{"compound": "5-layer stack of WS2 in AbA BaB CbC BcB CbC stacking", "system": "stacking listed bottom to top, anions in uppercase", "method": "optB86b-vdW", "remark": "not checked against measurements", "in-plane lattice constant held at the single-layer value [angstrom]": 3.168, "interlayer binding energy per van der Waals gap [meV Å⁻²]": 25.33, "electrostatic potential jump from the vacuum below to the vacuum above [mV]": 57.6, "perpendicular 2D polarization P⊥ (positive from bottom to top) [pC/m]": 0.510}
{"compound": "5-layer stack of BN in Ab Bc Ca Bc Ca stacking", "system": "stacking listed bottom to top, anions in uppercase", "method": "LDA", "remark": "not checked against measurements", "in-plane lattice constant held at the single-layer value [angstrom]": 2.489, "electrostatic potential jump from the vacuum below to the vacuum above [mV]": 298.9, "perpendicular 2D polarization P⊥ (positive from bottom to top) [pC/m]": 2.647}
{"compound": "4L MoSe2 (AbA/BcB/CbC/BaB)", "system": "stacking listed bottom to top, anions in uppercase", "method": "LDA", "remark": "not checked against measurements", "in-plane lattice constant held at the single-layer value [angstrom]": 3.244, "electrostatic potential jump from the vacuum below to the vacuum above [mV]": -138.6, "perpendicular 2D polarization P⊥ (positive from bottom to top) [pC/m]": -1.227}
{"compound": "a 3-layer stack of InSe in AbbA BccB CbbC stacking", "system": "sites lettered from the bottom, anions in capitals", "method": "optB86b-vdW", "remark": "not checked against measurements", "in-plane lattice constant held at the single-layer value [angstrom]": 4.022, "interlayer binding energy per van der Waals gap [meV Å⁻²]": 18.68, "electrostatic potential jump from the vacuum below to the vacuum above [mV]": -8.8, "perpendicular 2D polarization P⊥ (positive from bottom to top) [pC/m]": -0.078}